When a parallel bilayer of SnS2 on GaSe in AbbA AbC stacking (stacking sequence read from the bottom up, capital letters denote anions, lattice-matched by strain) is calculated with rev-vdW-DF2 (remark: not checked against measurements; sensitive to the choice of valence shells), the energy difference from the AbbA BcA-stacked bilayer is 77.03 meV per unit cell and the perpendicular distance between facing atomic planes of neighbouring layers is 3.757 Å.

We ran rev-vdW-DF2 on a parallel bilayer of CdI2-type CaCl2 on InSe in AbbA CaB stacking (stacking sequence read from the bottom up, capital letters denote anions, lattice-matched by strain) (remark: not checked against measurements; sensitive to the choice of valence shells) and found that its energy difference from the AbbA BcA-stacked bilayer is -5.97 meV per unit cell and its perpendicular distance between facing atomic planes of neighbouring layers is 3.014 Å.

When a parallel bilayer of HfS2 on GaS in AbbA AbC stacking (stacking sequence read from the bottom up, capital letters denote anions, lattice-matched by strain) is calculated with LDA (remark: not checked against measurements), the energy difference from the AbbA BcA-stacked bilayer is 60.12 meV per unit cell, the perpendicular distance between facing atomic planes of neighbouring layers is 3.513 Å and the electrostatic potential difference (vacuum above minus vacuum below) is -183.7 mV.

We ran rev-vdW-DF2 on a parallel bilayer of HfSe2 on GaSe midway between AbbA BcA and AbbA CaB stacking (stacking sequence read from the bottom up, capital letters denote anions, lattice-matched by strain) (remark: not checked against measurements; sensitive to the choice of valence shells) and found that its energy difference from the AbbA BcA-stacked bilayer is 20.39 meV per unit cell and its perpendicular distance between facing atomic planes of neighbouring layers is 3.253 Å.

We ran LDA on a parallel bilayer of PtS2 on GaS midway between AbbA BcA and AbbA CaB stacking (stacking sequence read from the bottom up, capital letters denote anions, lattice-matched by strain) (remark: not checked against measurements) and found that its energy difference from the AbbA BcA-stacked bilayer is 22.10 meV per unit cell, its perpendicular distance between facing atomic planes of neighbouring layers is 3.002 Å and its electrostatic potential difference (vacuum above minus vacuum below) is -167.6 mV.